trigonal CaSnWO₆ [No. 163]
functional: DFT-r2SCAN
effective hole mass parallel to the ab plane: 6.2 m_e
c-axis hole mass m_h,c: 3.4 m_e

tetragonal La₂Pd₄SnSi₃ [No. 115]
functional: DFT-r2SCAN
La 5d orbital occupancy per atom: 2.1
occupied La 5d band center relative to the Fermi level: -2.55 eV
La 4f orbital occupancy per atom: 0.2
occupied La 4f band center relative to the Fermi level: -2.11 eV
Pd 4d orbital occupancy per atom: 9.2
occupied Pd 4d band center relative to the Fermi level: -3.79 eV

Li3ReH6 [Cmc21]
functional: DFT-r2SCAN
splitting of the top two valence bands: 0.07 eV

tetragonal La₂Rh₅ZnB₂ [No. 127]
functional: DFT-r2SCAN
imaginary dielectric function ε_2 (interband only) at 0.5 eV: 64
imaginary dielectric function ε_2 (interband only) at 0.75 eV: 45
imaginary dielectric function ε_2 (interband only) at 1 eV: 31
imaginary dielectric function ε_2 (interband only) at 1.25 eV: 17
imaginary dielectric function ε_2 (interband only) at 1.5 eV: 14
imaginary dielectric function ε_2 (interband only) at 2 eV: 18

Sc3P2 [Pnma]
functional: DFT-r2SCAN
Sc 3d contribution to N(E_F) in states per eV per Sc atom: 0.74
P 3p contribution to N(E_F) in states per eV per P atom: 0.052

monoclinic LiPuBr₄ [No. 10]
functional: r²SCAN+rVV10
ΔE_hull: 51 meV/atom
energy of cohesion: 3.69 eV per atom
mass density: 5.20 g/cm3
DFT+SOC formation energy: -1.798 eV per atom

Ag2ZrS3 [C2/m]
functional: DFT-r2SCAN
average volume per atom: 21.7 Å3/atom

monoclinic Rb₂KVCl₆ [No. 12]
functional: r²SCAN+U+rVV10 shifted to the HSE06 gap
long-wavelength refractive index: 1.67
ion-clamped dielectric constant: 2.77
index of refraction n for 589 nm light: 1.69
birefringence in the long-wavelength limit: 0.009
birefringence value (Δn) at λ = 589 nm: 0.009
V_d: 31

tetragonal BaScCo₄P₄ [No. 123]
functional: DFT-r2SCAN
magnitude of the Sc quadrupole coupling constant: 6.55 MHz
max. NQR freq. (Sc): 1.40 MHz
V_zz at the Co nucleus: -1.60 ×10²¹ V/m²
electric field gradient asymmetry η at the cobalt nucleus: 0.77
magnitude of the Co quadrupole coupling constant: 16.2 MHz
max. NQR freq. (Co): 3.26 MHz

tetragonal Ti₂AgAu [No. 99]
functional: DFT-r2SCAN
product of resistivity and electron mean free path along the least favourable axis: 27.6 ×10⁻¹⁶ Ω m²

Mg3Cu5 [Cmmm]
functional: DFT-r2SCAN
imaginary dielectric function ε_2 (interband only) at 0.5 eV: 66
imaginary dielectric function ε_2 (interband only) at 0.75 eV: 21
imaginary dielectric function ε_2 (interband only) at 1 eV: 8.2
imaginary dielectric function ε_2 (interband only) at 1.25 eV: 4.6
imaginary dielectric function ε_2 (interband only) at 1.5 eV: 4.2
imaginary dielectric function ε_2 (interband only) at 2 eV: 8.2

hexagonal LuRhSn [No. 189]
functional: DFT-r2SCAN
imaginary dielectric function ε_2 (interband only) at 3 eV: 15
imaginary dielectric function ε_2 (interband only) at 5 eV: 9.6